According to DFT (r2SCAN), an O atom (bonded to 2 In and 1 Ga; 2.96 Å from the defect) at an O vacancy holding one H (charge -1; as H on metal; the missing O was bonded to 1 In and 2 Ga; nearest metals Ga at 1.3 Å, Ga at 2.0 Å, In at 2.2 Å, Ga at 3.5 Å and Ga at 3.6 Å) in amorphous In-Ga oxide (In:Ga = 1:5) (remark: such values missed their lab check; a learned potential made the glass; metals trap two of the electrons, and in HSE06 such forms are almost never as stable as charge +1) has a ¹⁷O quadrupole coupling constant (C_Q) of 5.48 MHz and a quadrupole asymmetry parameter η of 0.47.

At the LAK on r2SCAN geometries level, an O atom (bonded to 2 In and 2 Zn; 3.46 Å from the defect) at an O vacancy (charge +2; the missing O was bonded to 2 In and 2 Zn; nearest metals In at 2.0 Å, In at 2.2 Å, Zn at 2.6 Å, Zn at 2.9 Å and Zn at 3.1 Å) in amorphous InGaZnO_x (In/Ga/Zn molar ratio 3/1/1) (remark: such values missed their lab check; a learned potential made the glass; includes a lasting rearrangement of the glass) shows a ¹⁷O quadrupole coupling constant (C_Q) of -1.97 MHz.